Calculated properties

Q: What does GFN1-xTB (tight binding) give for Ti3HfCN3 in R3m (-1% biaxial strain in the (0001) plane)?
A: The energy relative to the unstrained cell is 2.009 meV/atom and the mean in-plane stress, positive in tension is -4.402 GPa.

Task: estimate the MACE-MPA-0 (machine-learned potential) result for rhombohedral ZnSiN$_{2}$ (zinc silicon nitride) in R3m.
Answer: shear modulus (Hill average) 86.73 GPa, Young's modulus (Hill average) 221.0 GPa, elastic constant C11 294.4 GPa, elastic constant C12 105.5 GPa, elastic constant C13 75.31 GPa and elastic constant C33 367.7 GPa